* Pd at the coincidence interface of Cu(111) with N-terminated WC-type TaN(0001), most stable site, one solute atom per 0.66 nm², matched at 4:3 surface cells, rotated by 30°, TaN strained by -0.6% and -0.6%: r2SCAN meta-GGA (remark: an idealized interface, with no sites tried inside the TaN) minimum Pd-Cu distance from the solute 2.56 angstrom, Bader partial charge of the Pd impurity atom -0.40 e, volume of the Voronoi polyhedron around the Pd solute 12.1 Å^3
* Pd at the coincidence-site-lattice (CSL) interface of Cu(111) and trigonal Ta2N(0001) with Ta termination, most stable site, one solute atom per 0.72 nm², matched at 13:9 surface cells, rotated by 13.9°, Ta2N strained by -1.2% and -1.2%: r2SCAN meta-GGA (remark: an idealized interface, with no sites tried inside the Ta2N) minimum Pd-Cu distance from the solute 2.57 angstrom, Bader partial charge of the Pd impurity atom -0.42 e, volume of the Voronoi polyhedron around the Pd solute 12.3 Å^3